We ran PBEsol on SrCa3Rh6Zn2 (R3m, rhombohedral) and found that its N(E) within ~0.4 eV of EF is 0.869 states/eV per atom, its GH is 41.95 GPa, its Hill-averaged Young's modulus is 112.1 GPa, its maximum zone-centre vibrational frequency of the computational cell is 256.5 cm⁻¹, its Sr2Rh3Zn–Ca2Rh3Zn mixing energy (R-3m endmembers as reference) is 4.646 meV per atom and its ν (Hill average) is 0.337. We ran PBEsol on CoNiCuAl3 (P3m1, trigonal) (+0.8% (11-20) biaxial strain) and found that its electron-phonon resistivity at 300 K is 9.2 μΩ·cm. When CsScTe2 (R-3m, rhombohedral) is calculated with LDA, the calculated minimum direct band gap is 1.187 eV. We ran HISS on CoPdAgIn (Pmmm, orthorhombic) (strained +4.5% in shear between [001] and [010]) (remark: without LO-TO splitting) and found that its ω_max(Γ) is 191 cm⁻¹. When PtPd2 (P-3m1, trigonal) is calculated with r²SCAN, the frequency of the lowest Γ-point optical mode (negative values denote imaginary frequencies) is 74.05 cm⁻¹. When BAl4N2As3 (I-4m2, tetragonal) is calculated with PET-OMAD-S (machine-learned potential), the E_f is -0.47 eV atom⁻¹. We ran BEEF-vdW on Y2In2Se3S3 (P1) and found that its calculated electronic band gap is 1.21 eV. We ran r²SCAN on Pd3Pt2AuIn6 (Immm, orthorhombic) (remark: doubtful) and found that its PdPtIn2–PdAuIn2 mixing energy (Fm-3m endmembers as reference) is -2.657 meV per atom.